Within rev-vdW-DF2, dmap adsorbed on Cu(111) (dmap: 1-dimethylamino-2-propoxide) is found to have a net Bader charge on the adsorbate of -0.54 e, a work function change on adsorption (one adsorbate per 0.9 nm²) of -1.37 eV and a highest harmonic wavenumber of the adsorbate of 3015 cm-1. Within r2SCAN+rVV10, wurtzite AlN with 8.33% In on the cation sublattice ((0001) film, +1% biaxial strain, one Al44In4N48 SQS) (remark: not checked against measurements) is found to have a longitudinal sound speed along c at open circuit of 10.10 km/s. magnesium-doped Hf0.5Zr0.5O2 in the polar Pca2_1 phase, Mg on 3.12% of cation sites with compensating V_O on 1.56% of O sites (ε_biax = +1%, (111) film, one Zr16Hf15MgO63 SQS, monodomain, axes: 1 long, 3 along P (P = 0 in fluorite)) was studied in LDA (remark: not checked against measurements), where its elastic constant C11 equals 362 GPa, its elastic constant C22 equals 387 GPa, its elastic constant C33 equals 384 GPa, its elastic constant C23 equals 129 GPa, its elastic constant C13 equals 115 GPa and its elastic constant C12 equals 143 GPa. Within HSE06 on r2SCAN+rVV10 geometries, P42/nmc tetragonal HfO2, Sr on 3.12% of cation sites, compensating O vacancies on 1.56% of O sites (in-plane lattice fixed to the polar phase's (001) plane at -2% biaxial strain, most stable orientation of this phase, one Hf31SrO63 special quasirandom structure) (remark: not checked against measurements; the tetragonal cell is distorted, and is tetragonal only on average) is found to have a highest filled level relative to the polar Pca21 film's (aligned at the anions) of 0.08 eV and a lowest empty level relative to the polar Pca21 film's (aligned at the anions) of 0.69 eV. NH2O⁻ attack on a Ge(SiH3)(OH)2-SiH3 cluster representing SiGe with Ge–Si bond rupture in aqueous medium (associative attack at 1 molar etchant, with 3 more water molecules included explicitly) was studied in r2SCAN-D4/SMD//B3LYP-D4 (remark: this method missed its lab check; the change with temperature is unreliable; ωB97M-V's barriers for Ge and SiGe are far above those from measured etch rates), where its log10 of the Eyring rate per bond in s⁻¹ (80 °C, 1 mol/L of etchant) equals -0.4. Within rev-vdW-DF2, CH2C(O)CHC(CH)O adsorbed on the Mo (321) facet (remark: this method missed its lab check) is found to have a formation energy (against CH4(g), H2O(g) and H2(g)) of 2.46 eV. Within harmonic transition-state theory on optB88-vdW//rev-vdW-DF2, the H-transfer step from adsorbed C2H4 to the Rh(111) surface, C2H4* → CH2CH* + H* (remark: the same calculation in rev-vdW-DF2 missed its lab check on barriers) is found to have a log10 of the forward rate constant in s⁻¹ (200 °C) of 7.8, a log10 of the forward rate constant in s⁻¹ (300 °C) of 8.6, a log10 of the forward rate constant in s⁻¹ (400 °C) of 9.1, a log10 of the backward rate constant in s⁻¹ (300 °C, per site at unit coverages) of 8.6 and a log10 of the reaction probability per collision from the gas (300 °C) of 0.0. A Ru atom occupying an Al lattice site (Ru_{Al}) in ordered In0.125Al0.875N (Cm, no. 8) (ordered compound, not a random alloy, Wyckoff site 4b, 4 × N at d_avg = 1.90 Å) was studied in r2SCAN with HSE06 band edges (remark: less sure for a partly filled d or f shell; the host's gap may be too narrow), where its transition level above valence band (+2/+1) equals 1.06 eV, its transition level below conduction band (+2/+1) equals 3.47 eV, its transition level above valence band (+1/0) equals 2.61 eV, its transition level below conduction band (+1/0) equals 1.92 eV, its transition level above valence band (0/-1) equals 3.38 eV and its transition level below conduction band (0/-1) equals 1.15 eV. Ru in an interstitial position (Ru_{i}) in m-HfO2 (charge +3, spin 1/2, about Ci symmetry, nucleus: Hf with 7 O at 2.03 to 2.22 Å, 3.83 Å from the atom with the most spin, mean of 2 alike) was studied in PBEsol on HSE06 geometries (remark: hardly checked against measurements for such a metal; the isotropic part lacks core polarization), where its isotropic ¹⁷⁷Hf hyperfine coupling a equals 8.75 MHz and its axial ¹⁷⁷Hf hyperfine coupling b (A∥ = a + 2b) equals 1.19 MHz. Within HISS, a Si•(O₂Si) dangling bond near the Si(110)/SiO2 boundary (1.4 Å from interface 1 on the amorphous SiO2 side) (remark: one site in one model; shallow levels aren't counted) is found to have a stable charge with the Fermi level at the VBM of Si of 1 e and a stable charge with the Fermi level at the CBM of Si of 0.00 e. Interstitial Zn in wurtzite AlN (P63mc) (in the lowest form on its migration path) was studied in PBEsol (remark: a rival form or path lies close; not checked against measurements), where its relaxation volume (charge +2, Fermi level at the valence band top) equals 12.2 Å³ and its relaxation volume (charge +2, Fermi level at the conduction band bottom) equals 25.4 Å³. the reaction CH3CH(CH3)CH3* → CH3C(CH3)CH3* + H* on N/Ti-terminated TiN(100) was studied in harmonic transition-state theory on RPBE//rev-vdW-DF2 (remark: the reactant is unbound in this method, so this means little), where its log10 of the forward rate constant in s⁻¹ (200 °C) equals -8.8, its log10 of the forward rate constant in s⁻¹ (300 °C) equals -5.3 and its log10 of the forward rate constant in s⁻¹ (400 °C) equals -2.8. Tricarbonyl(1,3-cyclohexadiene)ruthenium adsorbed on a full inhibitor layer of acetylacetone (enol) (bound by Hacac → C5H7O2* + ½ H2; 2.5 per nm²), less one molecule per cell, on bare Ru(0001) surface (cell footprint 1.57 nm²) was studied in optB88-vdW//r2SCAN+rVV10 (remark: not checked against measurements), where its molecular adsorption energy (negative if bound) equals -2.48 eV. Within PBEsol, wurtzite-structure AlN containing 16.7 at.% magnesium and 8.33 at.% tantalum relative to total cations (0 GPa, Al36Mg8Ta4N48 quasirandom supercell, single configuration) is found to have a longitudinal sound speed along c at open circuit of 8.60 km/s. A complex of the O self-interstitial and H in an interstitial position (O_{i}–H_{i}) in alpha-Al2O3 (charge 0, spin 1/2, about C1 symmetry, nucleus: O with 2 Al at 1.80 to 1.89 Å and 1 O at 1.86 Å, part of the defect and with the most spin) was studied in r2SCAN on HSE06 geometries (remark: this charge is never the stable one; in a test radical the isotropic part was over 25% off the all-electron value), where its isotropic ¹⁷O hyperfine coupling a equals -99.9 MHz and its axial ¹⁷O hyperfine coupling b (A∥ = a + 2b) equals -101 MHz. the gas-phase dissociative ionization e⁻ + AlBr3(thf) → AlBr3⁺ + THF + 2 e⁻ (thf: tetrahydrofuran) was studied in PBE0-D3(BJ)//ωB97X-D3(BJ) (remark: not checked against measurements), where its thermochemical threshold energy at 0 K equals 11.78 eV. Within RPBE//r2SCAN+rVV10, the reaction La* + 3 Cl* + CH4(g) → La vacancy + LaCl2(CH3)(g) + HCl(g) at a top La atom (originally bonded to 8 Cl) on LaCl3(10-10) (1.96 nm² cell) (remark: r2SCAN+rVV10 missed its lab check on which materials etch) is found to have an overall reaction energy per atom removed of 4.86 eV. body-centered cubic Ba (r2SCAN lattice parameters and atomic positions) was studied in r2SCAN + spin-orbit coupling + Boltzmann transport with a constant mean free path (remark: the same calculation in r2SCAN missed its lab check; the structure isn't fully relaxed), where its apparent carrier density from the size of the mean Hall coefficient at 295 K equals 0.965 ×10²² cm⁻³ and its Hall mobility at 295 K per nm of mean free path equals 2.50 cm²/(V s). Within PBE0-D3(BJ) on r2SCAN+rVV10 geometries, the reaction Si-N + H2 → Si-H + H-N of one molecule with one Si-N bond in silicon-rich amorphous SiN:H containing 13 at.% hydrogen (modeled as Si52N56H16) (at one 1.79 Å bond picked as typical, with the attacked Si bonded to 1 H, 2 N and 1 Si, and the leaving N to 3 Si at angles of 108° and 115° to the bond) (remark: barely checked against measurements; the glass is a bond-switching model; other bonds change too; probably about 0.2 eV too low, to judge by coupled cluster on molecules) is found to have a transition-state energy (relative to the free gas and the empty glass) of 2.39 eV and an activation barrier (from the molecule's lowest state beside the bond) of 1.94 eV. the aqueous reaction H2O + SiH(GeH3)3 → Si(OH)(GeH3)3 + H2 (undissociated molecules at 1 mol/L in pure water, no explicit solvent) was studied in PBE0-D3(BJ)/SMD//B3LYP-D4 (remark: checked against only a few measurements), where its Gibbs energy of reaction at 25 °C equals -31.9 kJ/mol. Within optB88-vdW//rev-vdW-DF2, the elementary step H2O* + I* ⟶ HI* + OH* on Al-terminated γ-phase TiAl(110) (remark: not checked against measurements) is found to have a reaction energy (each species adsorbed separately) of 0.39 eV. cyclo[CH(SiH)CHCHCHCH](ads) → cyclo[CH(Si)CHCHCHCH](ads) + H(ads) on the mixed Ru/Si-terminated (110) surface of CsCl-structured RuSi was studied in rev-vdW-DF2 (remark: this method missed its lab check), where its activation barrier from the adsorbed reactant equals 0.67 eV. the aqueous oxidation of the Ge-Ge bond of Ge(GeH3)2F-GeH3 (a cluster model of germanium) by H2O2 (3 further explicit waters, etchant at 1 mol/L, multistep oxidation) was studied in ωB97M-V/SMD//B3LYP-D4 (remark: this method missed its lab check; in ωB97M-V/SMD it lies below a neighboring minimum, so is no barrier from that side), where its Gibbs energy of the first transition state relative to the separated reactants (Ge-O forms and 2 H transfers, 25 °C) equals 77.0 kJ/mol. Within PBE0-D3(BJ)//ωB97X-D3(BJ), the gas-phase dissociative electron attachment e⁻ + NiCl2(cod) → NiCl(cod)⁻ (rearranged) + Cl (cod: 1,5-cyclooctadiene) (remark: not checked against measurements; the double hybrid and the other functionals disagree) is found to have a thermochemical threshold energy at 0 K of 2.11 eV. Within RPBE on r2SCAN geometries, an Cu atom dissolved interstitially in amorphous Ta40W35Si25 (largest interstitial voids as initial sites, relaxed, arithmetic mean over sites) (remark: not checked against measurements; a learned potential made the glass; the glass settled further at some sites) is found to have a solution energy (against bulk Cu) of 0.49 eV. A C atom (bonded to 3 H and O) of intact adsorbed SiMe3(OMe) on Ir(111) with one fcc-bound O atom per four top-layer Ir atoms (2×2 periodicity) (surface concentration Γ = 0.98 nm⁻²) was studied in RPBE ΔSCF on r2SCAN+rVV10 geometries (remark: its lab check passed, but had no case like this; a bond of the surface opens), where its core-level C 1s binding energy (from the Fermi level, calibrated to one measured line) equals 285.57 eV. Within r2SCAN-D4//rev-vdW-DF2, gaseous AlC4Cl2H10NO in the saturated vapor over solid Al2(dmae)2Cl4 (hypothetical molecular crystal built by substitution into the Ga analogue's structure, P21/c, 2 f.u. per primitive cell) (remark: the same calculation in rev-vdW-DF2 missed its lab check on differences between like compounds; melting and decomposition are ignored; this method overstates metal-organics' vapor pressures, on average over tenfold) is found to have a mole fraction (at the temperature where the vapor pressure is 1 Torr) of 0.00037. Al(C2H5)(EtCp) adsorbed on Al/Co-terminated CoAl(110) was studied in r2SCAN+rVV10//rev-vdW-DF2 (remark: the same calculation in rev-vdW-DF2 missed its lab check; the program warned about an electronic state; the slab's lower magnetic state isn't used), where its formation energy (against Al(s), CH4(g) and H2(g)) equals 5.93 eV. Within PBEsol, wurtzite Al0.75Sc0.25N with La on 16.7% of the cation sites ((0001) film at -1% biaxial strain, one quasi-random Al28Sc12La8N48 cell, single domain) (remark: the same calculation in r2SCAN+rVV10 missed its lab check) is found to have a piezoelectric constant d33,f of a clamped film (along its normal) of 8.80 pm/V. Within PBEsol at r2SCAN's lattice, a complex of the O self-interstitial and the O self-interstitial (O_{i}–O_{i}) in β-Ga2O3 (C2/m, no. 12) (charge -2, Ci symmetry, local vibrational mode: the only one, mainly a stretch of O-O) (remark: its lab check passed, but had no case like this) is found to have a harmonic wavenumber of 1003 cm-1. the reactant complex of the gas-phase oxidative addition Mo(CH2CHCH2)Cp(CO) + NH3 → MoH(CH2CHCH2)(NH2)Cp(CO) (in the singlet electronic state) was studied in ωB97M-V//ωB97X-D3(BJ) (remark: not checked against measurements), where its enthalpy at 298 K relative to the separated reactants equals -113.2 kJ/mol. a 3-atom In cluster on bare GaN(10-10) (unreacted with the surface) was studied in PBEsol (remark: the same calculation in r2SCAN+rVV10 missed its lab check), where its energy of the heaped or upright form less the flat-lying form equals 0.97 eV.